Computed values

When a surface W atom (bonded to 10 W, and to Cl and Hf of the adsorbate; 1.1 Å below the adsorbate-free surface's top heavy atom) beside the adsorbed product of the step HfCl4 → HfCl3* + Cl* on W(110) surface with a 1/2 ML (2×1) oxygen overlayer in threefold sites (coverage 0.88 per nm²) is calculated with r2SCAN+rVV10 (remark: the product may have lower forms), the minimum W–W bond length is 2.56 Å, the maximum W–W bond length is 3.31 Å, the distance from surface W to the bonded Cl atom of the adsorbate is 2.59 Å and the distance from surface W to the bonded Hf atom of the adsorbate is 3.26 Å.